DFT results

1. RuRhCo [I4mm]: r2SCAN meta-GGA near-Fermi-level density of states (DOS, window half-width ≈ 0.2 eV) 1.071 states/eV per atom, avg. Fermi velocity v$_F$ 4.162 10⁵ m/s, spin polarization near the Fermi level -12.71 %, maximum spin magnetic moment on a single atom 1.701 Bohr magnetons
2. PbF$_3$ [Fm$\bar{3}$m]: HSE06 hybrid DFT computed electronic band gap 3.40 eV
3. Ti$_4$CoNiAl$_5$ [Pm]: HSEsol near-Fermi-level density of states (DOS, window half-width ≈ 0.4 eV) 0.384 states/eV per atom, E$_{mix}$ (ref. Ti$_4$Co$_2$Al$_5$ and Ti$_4$Ni$_2$Al$_5$, both P2/m) -1.485 meV/atom
4. ReOCl4 [I4]: TASK computed maximum gap around the Fermi energy 0.855 eV, computed E$_{gap}$ (HOMO-LUMO) 0.855 eV
5. PtAg$_2$(001) slab [P2/m], 12.3 Å thick layer: WC (remark: doubtful: it includes the strain energy of another functional's geometry) surface energy γ 1.37 J m-2
6. Li2MgZnN2 [R3m]: r2SCAN meta-GGA mean atomic volume 9.9 Å³/atom
7. MgMn$_2$O$_8$ [P$\bar{3}$m1], two-dimensional structure, 2-layer stack: mTASK computed minimum direct band gap 2.373 eV
8. chalcopyrite MgSiAs$_2$, Si-site Cu ($\mathrm{Cu_{Si}}$), 1/10 substitution: DFT-LDA (remark: doubtful: it includes the strain energy of another functional's geometry) substitution energy 2.69 eV
9. hexagonal ZrO, O-site P ($\mathrm{P_{O}}$), 1/18 substitution: MACE-MPA-0 (machine-learned potential) substitution energy 2.53 eV
10. Sr$_5$Al$_5$Sn [P$\bar{6}$m2], neutral vacant Al site ($\mathrm{Va_{Al}}$) (6-fold site), 44-atom host supercell, chemical potentials taken from the elemental phases: r2SCAN meta-GGA energy of formation 1.63 eV
11. Ni$_2$Si(10$\bar{1}$0) slab [P$\bar{6}$2m], 22.1 Å thick layer: r2SCAN meta-GGA surface energy γ 2.28 J m-2
12. BaAlSiF(100) slab [P4/nmm], 8.4 Å thick layer: r2SCAN meta-GGA E$_{vac}$ − E$_{CBM}$ 3.16 eV